First-principles data

formula & system & functional & remark & Fermi-referenced Cu 2p3/2 XPS binding energy calibrated to a single measured peak [eV] & binding energy offset of the copper 2p3/2 photoemission peak from the substrate's own peak [eV] \\
\hline
bare Cu(111) & surface Cu atom (bonded to 9 Cu, and to 2 C of the adsorbate; 0.1 Å above the adsorbate-free surface's top heavy atom) beside the adsorbed product of the step RuCp2 → Ru(C5H5)* + C5H5*, coverage 1.14 per nm² & PBEsol ΔSCF on r²SCAN+rVV10 geometries & its lab check passed, but had no case like this; the product may have lower forms & 932.73 & -0.08 \\